When a hafnium dopant on a zirconium site in ZrIr2In (space group P4/mmm) (1 out of 8) is calculated with r2SCAN+SOC (remark: doubtful: it includes the strain energy of another functional's geometry), the substitution energy E_sub is -0.14 eV.

We ran HSE on a tellurium dopant on a sulfur site (2-fold site) in sodium metathioborate (NaBS2) (space group R-3c) (1 out of 24) and found that its computed maximum bandgap in the neighbourhood of the Fermi energy is 3.490 eV and its computed energy separation between the highest filled and lowest empty states is 3.490 eV.

When Sn2Ge2Si3C (space group Pm) is calculated with SevenNet-l3i5 (machine-learned potential), the enthalpy of formation is 0.36 eV/atom.

When a neutral He interstitial in Ru2PtGa4 (space group I4/mmm) (28-atom cell) is calculated with r2SCAN+SOC, the mean density of states in a window of roughly ±0.4 eV centred on EF is 0.370 states/eV per atom.

We ran r²SCAN on Mg2In2La2PtLi (space group P1) and found that its computed band gap Eg is 0.00 eV.

When Rb2ZrCl4Br2 (space group C2/m) is calculated with HSE, the minimum distance between any two atoms is 2.462 Å.

When AgZn2Ga (space group P4/mmm) is calculated with GGA-PBEsol, the enthalpy of formation is -0.01 eV/atom.

When barium ferroniobate (Ba2FeNbO6) (space group Fm-3m) is calculated with SCAN (remark: not the ground state), the maximum local spin moment is 4.094 μB.

When the Sr2CuP2O8(001) surface (space group C2/m) (12.6 Å slab) is calculated with HISS (remark: not the ground state), the E_vac − E_VBM is 7.82 eV.

We ran GGA-PBEsol on the Ta2MoGe2Si4(001) surface (space group C2) (13.2 Å slab) and found that its electron work function is 4.17 eV.

We ran r2SCAN+rVV10 on IrNiCu2 (space group P4mm) and found that its mean atomic volume is 11.9 Å^3/atom.

When BaSiSe3 (space group C2/m) is calculated with PET-OMAD-S (machine-learned potential), the G_Hill is 9.25 GPa, the isotropic Young's modulus in the Voigt–Reuss–Hill (VRH) scheme is 24.96 GPa, the polycrystalline Poisson's ratio ν (Hill average) is 0.349, the vL (polycrystal) is 2.883 km/s, the S-wave velocity of the polycrystalline material is 1.389 km/s and the Debye temperature from elastic wave velocities is 153.3 K.